r²SCAN gives an O atom (bonded to 2 Ga and 1 Zn; to 1 In and 2 Ga without the defect; 2.06 Å from the defect) at an O vacancy (charge +2; the missing O was bonded to 1 Ga and 3 Zn; nearest metals Zn at 2.1 Å, Zn at 2.1 Å, Ga at 2.1 Å, Zn at 2.3 Å and Ga at 3.1 Å) in amorphous form of InGaZnO4 (remark: not checked against measurements; a learned potential made the glass; without the cell's charged background, about 0.2 eV higher per unit of positive charge; with the core hole its sign may differ) an initial-state ΔBE(O 1s) vs. the O mean in the defect-free film of 0.17 eV and an initial-state O 1s core-level binding energy shift relative to the same atom in the defect-free structure of 0.58 eV.